Calculated properties

- KSc3VP4 [P-43m], -1.2% biaxial strain in the (001) plane: DFT-LDA atomic volume 25.5 Å³/atom
- SnGe2SiO8 [P2/m]: RPBE effective mass of electrons 0.26 m0
- Th₃Pb₂ [P4/mbm, no. 127]: SevenNet-l3i5 (machine-learned potential) atomic volume 32.1 Å³/atom
- WMoSeTe₂S [P3m1, no. 156], +1.5% (0001) biaxial strain, out-of-plane dimension fixed: GW (G0W0@PBE) (remark: doubtful) calculated electronic band gap 0.75 eV
- Mg₃ZnO₄ [Pmmm, no. 47], under +3.38% shear between [001] and [100]: DFT (PBE) effective mass of electrons 0.30 m0
- Nb₃VO₈ [P2/m, no. 10]: DFT (PBE) cell parameter a 4.830 Å, b 2.985 Å, unit cell dimension c 9.673 Å, density ρ 5.450 g/cm^3, mean nearest-neighbour distance 1.993 Å, angle β between the conventional lattice vectors a and c 90.24 deg
- Li₂FeO₂ [Immm, no. 71]: DFT (PBEsol) DOS near EF (about ±0.2 eV) 0.399 states/eV per atom, spin polarization near the Fermi level -99.80 %, G_VRH 54.03 GPa, VRH Young's modulus 137.3 GPa, maximum site-projected spin moment 1.710 μB, polycrystalline Poisson's ratio ν (Hill average) 0.271
- PbGe [F-43m]: DFT (r2SCAN) (remark: without LO-TO splitting) highest optical phonon frequency at Γ 186 1/cm